{"formula": "4H-SiC", "sg": "P63mc", "case": "La_Si, defects of charge -1 on quasi-cubic Si sites of the 4H lattice, mean over crystal directions, ignoring scattering by free carriers", "xc": "HSE06 (partly with r2SCAN force constants) + T-matrix and Boltzmann transport", "remark": "the same calculation in r2SCAN missed its lab check on dopants that give free carriers; the defect's scattering is probably a little low; rough, as it's largely extrapolated to long waves; from a small supercell, whose images affect the defect strongly", "300 K lattice thermal conductivity at a defect density of 1E21 cm-3 [W/m-K]": 36.2}